Computed values

Crystal	Symmetry	Method	Result	experimental value
Ag$_3$O	#148	r2SCAN	ρ$_{calc}$ 9.23 g/cm^3; decomposition energy (negative if stable) 43 meV atom⁻¹; atomisation energy per atom 2.95 eV atom⁻¹; density of states at the Fermi level 0.15 per eV per atom	-
RbCd$_2$	#74	r2SCAN	ρ$_{calc}$ 5.09 g/cm^3; decomposition energy (negative if stable) 35 meV atom⁻¹; atomisation energy per atom 1.01 eV atom⁻¹; density of states at the Fermi level 0.60 per eV per atom	-
Ba$_2$CaHg$_2$	#139	r2SCAN	ρ$_{calc}$ 6.35 g/cm^3; decomposition energy (negative if stable) 29 meV atom⁻¹; atomisation energy per atom 1.89 eV atom⁻¹; density of states at the Fermi level 0.68 per eV per atom	-
Al$_4$CrO$_5$(OH)$_5$	#11	r2SCAN+rVV10	ρ$_{calc}$ 3.40 g/cm^3; decomposition energy (negative if stable) 31 meV atom⁻¹; atomisation energy per atom 5.35 eV atom⁻¹	-
RuPdAs$_4$	#43	PBEsol	ρ$_{calc}$ 8.02 g/cm^3	-
ScTiAl$_2$	#139	r2SCAN	ρ$_{calc}$ 3.42 g/cm^3; atomisation energy per atom 4.42 eV atom⁻¹; density of states at the Fermi level 0.42 per eV per atom	-
RbSnCl3	P21/m	r2SCAN+rVV10	ρ$_{calc}$ 3.28 g/cm^3; decomposition energy (negative if stable) 12 meV atom⁻¹; atomisation energy per atom 3.33 eV atom⁻¹	-
NbNCl2	Imm2	r2SCAN+rVV10	ρ$_{calc}$ 3.47 g/cm^3; decomposition energy (negative if stable) 294 meV atom⁻¹; atomisation energy per atom 4.66 eV atom⁻¹	-
LiZnGa	#63	r2SCAN	ρ$_{calc}$ 5.29 g/cm^3; atomisation energy per atom 2.17 eV atom⁻¹; density of states at the Fermi level 0.271 per eV per atom	-
LiBaAuSbAs	#129	r2SCAN	ρ$_{calc}$ 7.26 g/cm^3; decomposition energy (negative if stable) 42 meV atom⁻¹; atomisation energy per atom 3.33 eV atom⁻¹; density of states at the Fermi level 0.22 per eV per atom	-
sodium ditungstate (Na$_2$W$_2$O$_7$)	#2	r2SCAN+rVV10	ρ$_{calc}$ 5.89 g/cm^3; decomposition energy (negative if stable) -4 meV atom⁻¹; atomisation energy per atom 5.90 eV atom⁻¹	-
LaRh$_2$Ge$_2$	#139	r2SCAN	ρ$_{calc}$ 8.66 g/cm^3; decomposition energy (negative if stable) -58 meV atom⁻¹; density of states at the Fermi level 0.50 per eV per atom	-
ReBe$_3$	#221	r2SCAN	ρ$_{calc}$ 9.23 g/cm^3; decomposition energy (negative if stable) 138 meV atom⁻¹; atomisation energy per atom 4.91 eV atom⁻¹; density of states at the Fermi level 0.33 per eV per atom	-
Zn3Te4	C2	r2SCAN+rVV10	ρ$_{calc}$ 5.73 g/cm^3; decomposition energy (negative if stable) 86 meV atom⁻¹; atomisation energy per atom 2.52 eV atom⁻¹	-
NaCuH3	I4/mcm	r2SCAN	ρ$_{calc}$ 3.57 g/cm^3; decomposition energy (negative if stable) 53 meV atom⁻¹; atomisation energy per atom 2.48 eV atom⁻¹; density of states at the Fermi level 0.11 per eV per atom	-
SrCdBi2	I4/mmm	r2SCAN+rVV10	ρ$_{calc}$ 8.28 g/cm^3; decomposition energy (negative if stable) -17 meV atom⁻¹; atomisation energy per atom 2.69 eV atom⁻¹; density of states at the Fermi level 0.19 per eV per atom	density 8.35 g/cm³ (SrZnBi2 type, single crystal, X-ray density, X-ray diffraction)